Calculated properties

| Crystal | Space group | System | Method | Average volume per atom [A^3/atom] |
|---|---|---|---|---|
| Al₂WZn | I4/mmm, No. 139 | - | MS-PBEl | 14.7 |
| C₈H₂₈F₆N₂O₄V₂ | P-1, No. 2 | P = 0.5 GPa | rVV10 | 8.4 |
| AsLaSeSr | R3m, No. 160 | - | PET-MAD-S 1.6+D3(BJ) (machine-learned potential) | 29.9 |
| rock-salt KS | - | - | PET-OMAD-S (machine-learned potential) | 31.4 |